Simulation summary

Pd (Fm-3m), interstitial F at the 1/2⟨110⟩ edge dislocation, Burgers vector 1/2⟨110⟩, line along ⟨112⟩, glide plane (111), one defect per 9.5 Å of line | DFT (PBEsol) | distance of the lowest-energy site from the dislocation core centre: 1.8 Å
GaP (F-43m, No. 216), V_Ga at the P core of the 90° Lomer dislocation, Burgers vector 1/2⟨110⟩, line along ⟨110⟩, glide plane (001), core structure: 5/7 ring, one defect per 15.4 Å of line | DFT (r2SCAN) (remark: the crystal between the cell's cores is strongly sheared) | distance of the lowest-energy site from the dislocation core centre, charge state -1: 2.8 Å | excess Voronoi volume of its most stable site in the clean dislocation core, for charge state -1: -6.3 %